Simulation summary

compound & symmetry & case & theory & result & measured \\
\hline
CHfMoO & #156 & - & PBEsol & E_form -1.0 eV atom⁻¹ & - \\
GeNNaO & #160 & - & PBEsol & hole effective mass (harmonic mean over directions) 1.312 m0 & - \\
B2 VRu & Pm-3m & +3.6% shear strain between [001] and [110] & LDA & calculated band gap E_g 0.0 eV & unstrained VRu (CsCl type, Pm-3m): band gap = 0 eV (a metal, no gap) \\
HfVNb2N4 (hafnium vanadium niobium nitride) & #187 & - & r2SCAN & E_form -1.4 eV atom⁻¹ & - \\